Simulation summary

| Compound | Space group | Case | Method | Result |
|---|---|---|---|---|
| W2CrS4Se2 | P3m1 | neutral Cr interstitial, 36-atom cell | PBEsol+DMFT | largest paramagnetic-state d-shell local moment at long times 4.528 Bohr magnetons; largest instantaneous d-shell magnetic moment 4.585 Bohr magnetons |
| ZrCo4P2 | P42/mnm | neutral Zr vacancy, 28-atom cell | PBEsol+DMFT | largest paramagnetic-state d-shell local moment at long times 0.241 Bohr magnetons; largest instantaneous d-shell magnetic moment 1.427 Bohr magnetons |
| CNTaTi | R3m | neutral C vacancy, supercell of 28 atoms | PBEsol+DMFT | largest paramagnetic-state d-shell local moment at long times 0.077 Bohr magnetons; largest instantaneous d-shell magnetic moment 1.513 Bohr magnetons |
| NbO4Ti | - | (110)-cut slab, ~7 Å thick ({100} of the parent tetragonal lattice), outermost O replaced by S | PBEsol+DMFT | largest paramagnetic-state d-shell local moment at long times 0.344 Bohr magnetons; largest instantaneous d-shell magnetic moment 1.556 Bohr magnetons; ratio of the quasiparticle effective mass to the band mass 1.324 |
| AlMoN2 | P3m1 | (11-20)-oriented surface, film 4.5 angstroms in thickness | PBEsol+DMFT | largest paramagnetic-state d-shell local moment at long times 0.143 Bohr magnetons; largest instantaneous d-shell magnetic moment 1.679 Bohr magnetons; ratio of the quasiparticle effective mass to the band mass 1.110 |
| CoRh2S4 | Fd-3m | - | PBEsol+DMFT | largest paramagnetic-state d-shell local moment at long times 0.513 Bohr magnetons; largest instantaneous d-shell magnetic moment 1.568 Bohr magnetons; ratio of the quasiparticle effective mass to the band mass 1.368 |
| S3V2 | P-1 | substitutional Br impurity at the S site (site 2 of 3), substitution level 1/18 | PBEsol+DMFT | largest paramagnetic-state d-shell local moment at long times 2.137 Bohr magnetons; largest instantaneous d-shell magnetic moment 2.529 Bohr magnetons |
| FePd2Zn | P4/mmm | - | PBEsol+DMFT | largest paramagnetic-state d-shell local moment at long times 2.805 Bohr magnetons; largest instantaneous d-shell magnetic moment 2.928 Bohr magnetons |
| CN2Ni | Cmcm | neutral antisite C on the N sublattice, supercell of 32 atoms | PBEsol+DMFT | largest paramagnetic-state d-shell local moment at long times 1.687 Bohr magnetons; largest instantaneous d-shell magnetic moment 1.784 Bohr magnetons |
| O4PtRu | I41md | - | PBEsol+DMFT | largest paramagnetic-state d-shell local moment at long times 0.762 Bohr magnetons; largest instantaneous d-shell magnetic moment 1.661 Bohr magnetons |
| Sr3Mn2NiO9 | P-3m1 | - | PBEsol+DMFT | largest paramagnetic-state d-shell local moment at long times 2.925 Bohr magnetons; largest instantaneous d-shell magnetic moment 3.138 Bohr magnetons |
| Ga2VZr6 | P-62m | (10-10)-oriented surface, film 6.5 angstroms in thickness | PBEsol+DMFT | largest paramagnetic-state d-shell local moment at long times 0.181 Bohr magnetons; largest instantaneous d-shell magnetic moment 1.873 Bohr magnetons; ratio of the quasiparticle effective mass to the band mass 1.022 |